We ran r²SCAN+SOC on Ag substituting for Ir in Y2IrSi (space group C2) (1 in 7) (remark: doubtful: it includes the strain energy of another functional's geometry) and found that its substitution energy is 1.41 eV.
We ran HSE06 on a C substitutional on B in a sheet of BSe (substituted fraction x = 1/32) (remark: doubtful: it includes the strain energy of another functional's geometry) and found that its substitution energy is 3.74 eV.
When a Br substitutional on S (site 1 of 5) in Cu2Ba3Cs2Sb2S10 (space group P-1) (substituted fraction x = 1/20) is calculated with SevenNet-0 (machine-learned potential), the substitution energy is -0.52 eV.
When Cu substituting for Ag in Mg4La5Ag (space group P4/mmm) (1 in 4) is calculated with r²SCAN, the substitution energy is 0.42 eV.
We ran PBEsol on Ge substituting for Sn in MgPbSnS3 (space group P3m1) (1 in 4) and found that its substitution energy is 0.45 eV.
We ran HSE06 on an Ir substitutional on Si in orthorhombic SiS2 (space group Ibam) (substituted fraction x = 1/16) (remark: doubtful: it includes the strain energy of another functional's geometry) and found that its substitution energy is 3.31 eV.
We ran r²SCAN on an O substitutional on Cl (10-fold site) in SrBaCl4 (space group R-3m) (substituted fraction x = 1/16) and found that its substitution energy is 2.32 eV.
When Al substituting for Cu in Cu2HgSnS4 (space group I-42m) (1 in 8) is calculated with PET-OMAD-S (machine-learned potential), the substitution energy is -0.39 eV.
We ran HSE06 on a Pt substitutional on Ag in In4AgAu (space group P4/mmm) (substituted fraction x = 1/4) and found that its substitution energy is -1.77 eV.
We ran AM05 on a Pd substitutional on Sn in A15 SnV3 (substituted fraction x = 1/8) (remark: doubtful: it includes the strain energy of another functional's geometry) and found that its substitution energy is 0.13 eV.
When an As substitutional on Si (site 1 of 2) in keatite (SiO2) (space group P4_32_12) (substituted fraction x = 1/12) is calculated with SevenNet-l3i5+D3(BJ) (machine-learned potential), the substitution energy is 6.36 eV.
When a Pb substitutional on Pt in Pt2CaO4 (space group P4_2/mmc) (substituted fraction x = 1/8) is calculated with HSE06, the substitution energy is -0.07 eV.